Computed values

a shorted capacitor of wurtzite Al0.67Sc0.33N (0001) between Ti-ended TiN(111) electrodes, 8 cation planes thick, ordered alloy with zigzag chains of the rarer cation, rock-salt TiN strained to fit the film, abrupt single-domain model, polarized from bottom to top, with one added N atom in the layer of cation plane 3 from the bottom, one per 55 Å², neutral cell | LDA on r²SCAN+rVV10 geometries (remark: not checked against measurements; the electrode is strained by up to 5.6%) | added-N formation energy with N2 at 0 K as reference, no corrections 1.50 eV